First-principles data

Within PBEsol+D3(BJ), CdRbP in P6₃/mmc, No. 194 (with the lattice vectors of KCdP) (remark: without LO-TO splitting) is found to have a highest-frequency Γ mode without LO–TO splitting of 303 cm⁻¹.
In2AlP2As in P3m1 was studied in DFT-PBEsol (remark: without LO-TO splitting), where its highest-frequency Γ mode without LO–TO splitting equals 421 cm⁻¹.
SnC in P3m1 was studied in DFT-r2SCAN (remark: without LO-TO splitting), where its highest-frequency Γ mode without LO–TO splitting equals 665 cm⁻¹.
Mg4Pt2GaSi in P-6m2 was studied in PET-OMAD-S (machine-learned potential) (remark: without LO-TO splitting), where its highest-frequency Γ mode without LO–TO splitting equals 326 cm⁻¹.
ordered Cd₀.₈Zn₀.₂Se₀.₂Te₀.₈ in R3m, No. 160 was studied in PET-OMat-S (machine-learned potential) (remark: without LO-TO splitting), where its highest-frequency Γ mode without LO–TO splitting equals 179 cm⁻¹.
Within DFT-HSE06, BaFe2C2 in I4/mmm (+3% biaxial strain in the (001) plane, other dimensions held) (remark: without LO-TO splitting) is found to have a highest-frequency Γ mode without LO–TO splitting of 572 cm⁻¹.
Within DFT-r2SCAN, ordered LiMg₀.₅Zn₀.₅H₃ in R3, No. 146 (pressure: 3 GPa) (remark: without LO-TO splitting) is found to have a highest-frequency Γ mode without LO–TO splitting of 1531 cm⁻¹.
tantalum monoboride in Cmcm, No. 63 (+1.6% biaxial strain in (001), no Poisson relaxation) was studied in HSEsol (remark: without LO-TO splitting), where its highest-frequency Γ mode without LO–TO splitting equals 618 cm⁻¹.
Within DFT-r2SCAN, Rh2Cu3 in I4/mmm (at 8 GPa) (remark: without LO-TO splitting) is found to have a highest-frequency Γ mode without LO–TO splitting of 269 cm⁻¹.
Within DFT-HSE06, BaAu2P4 in Fddd (remark: without LO-TO splitting) is found to have a highest-frequency Γ mode without LO–TO splitting of 470 cm⁻¹.
Within GFN1-xTB (tight binding), SnGe₆Pb in R3m, No. 160 (remark: without LO-TO splitting) is found to have a highest-frequency Γ mode without LO–TO splitting of 213 cm⁻¹.
IrBa₂H₅ in I4mm, No. 107 was studied in N12-SX (remark: without LO-TO splitting), where its highest-frequency Γ mode without LO–TO splitting equals 1994 cm⁻¹.
Pt₂TaMg in P4/mmm, No. 123 was studied in PET-OMAD-S (machine-learned potential) (remark: without LO-TO splitting), where its highest-frequency Γ mode without LO–TO splitting equals 279 cm⁻¹.
ZnRh₂Ba₂ in R3̄m, No. 166 was studied in SevenNet-0 (machine-learned potential) (remark: doubtful: it relaxed to a cell whose proportions differ from the given one's by over 8%; without LO-TO splitting), where its highest-frequency Γ mode without LO–TO splitting equals 220 cm⁻¹.
Within DFT-PBEsol, NaS₂F₂ in C2/m, No. 12 (remark: without LO-TO splitting) is found to have a highest-frequency Γ mode without LO–TO splitting of 747 cm⁻¹.
Within DFT-HSE06, Ru₃As₂ in P3̄m1, No. 164 (remark: without LO-TO splitting) is found to have a highest-frequency Γ mode without LO–TO splitting of 309 cm⁻¹.